Calculated properties

- Co2ScAs (Fm-3m): DFT (r2SCAN) magnetization M 0.50 μB per atom
- HgAg2GeTeSe3 (Cm): r2SCAN+rVV10 theoretical density 6.53 g/cm3, E_hull (compound itself excluded from the hull) 30 meV atom⁻¹, energy of cohesion 2.90 eV/atom